Simulation summary

| crystal | space group | case | method | remark | axial hyperfine parameter b for ¹⁸³W (with A∥ = a + 2b) [MHz] |
|---|---|---|---|---|---|
| baddeleyite-type HfO₂ | - | carbon–tungsten defect pair (C_O–W_Hf), charge -1, spin 1/2, on the O site with 4 Hf at a mean 2.20 Å, about C1 symmetry, nucleus: W with 1 C at 1.85 Å and 6 O at 2.00 to 2.71 Å, part of the defect and with the most spin | DD-PBE0 on HSE06 geometries | transition-metal guests' couplings missed their lab check; the orbital term is left out, and may be large; the isotropic part lacks core polarization | -34.1 |
| GaP | - | gallium-site tungsten (W_Ga), charge +1, spin 1, about Td symmetry, nucleus: W with 4 P at 2.36 Å, part of the defect and with the most spin | PBEsol on HSE06 geometries | transition-metal guests' couplings missed their lab check; the orbital term is left out, and may be large; the isotropic part lacks core polarization | 0.00 |
| ordered Hf₀.₅Zr₀.₅O₂ | Pc | carbon–tungsten defect pair (C_O–W_Hf), polar orthorhombic phase, Hf and Zr in alternate (001) planes, charge -1, spin 1/2, on the O site with 1 Hf and 2 Zr at a mean 2.11 Å, about C1 symmetry, nucleus: W with 1 C at 1.79 Å and 5 O at 2.02 to 2.35 Å, part of the defect and with the most spin | DFT-HSE06 | transition-metal guests' couplings missed their lab check; the orbital term is left out, and may be large; the isotropic part lacks core polarization; in a test radical the isotropic part was over 25% off the all-electron value | -29.0 |
| InGaZnO₄ | P2/m | tungsten–zinc defect pair (W_In–Zn_Ga), Ga and Zn ordered in rows, charge +1, spin 1/2, on the In site with 6 O at a mean 2.19 Å, about C1 symmetry, nucleus: W with 6 O at 1.87 to 2.07 Å, part of the defect and with the most spin | DD-PBE0 on HSE06 geometries | transition-metal guests' couplings missed their lab check; the orbital term is left out, and may be large; the isotropic part lacks core polarization | -34.5 |